Calculated properties

Si•(O₂Si) dangling bond near the Si(001)/SiO2 boundary in interface model 2, 0.9 Å into the amorphous SiO2 from interface 1, total charge 0, reaction: Si-H + H2S → Si-SH + H2; r²SCAN+rVV10 (remark: one path at one site in one model; not checked against measurements); E(initial) w.r.t. isolated passivated site (q = 0) + gas-phase H2S -0.35 eV; transition-state energy E_TS referenced to the isolated neutral passivated dangling bond and H2S(g) 1.31 eV; final-state energy E_FS measured from the neutral passivated site and gas-phase H2S at infinite separation 0.00 eV
threefold-coordinated Si atom (O_3≡Si•) near the interface of SiO2 on polar 4H-SiC faces, 4.6 Å into the amorphous SiO2 from interface 1, the Si face, (0001), of 4H-SiC against SiO2, total charge 0, reaction: Si-H + H2S → Si-SH + H2; DFT (r2SCAN) (remark: one path at one site in one model; an end point may not be fully relaxed; not checked against measurements); E(initial) w.r.t. isolated passivated site (q = 0) + gas-phase H2S 0.25 eV; transition-state energy E_TS referenced to the isolated neutral passivated dangling bond and H2S(g) 2.23 eV
trivalent Si center back-bonded to two N atoms and one O atom near the Si(001)/Si4O5N2 interface, 1.9 Å into the amorphous Si4O5N2 from interface 1, total charge 0, reaction: Si-H + H2S → Si-SH + H2; HISS (remark: one path at one site in one model; an end point may not be fully relaxed; not checked against measurements); E(initial) w.r.t. isolated passivated site (q = 0) + gas-phase H2S 0.10 eV; transition-state energy E_TS referenced to the isolated neutral passivated dangling bond and H2S(g) 2.62 eV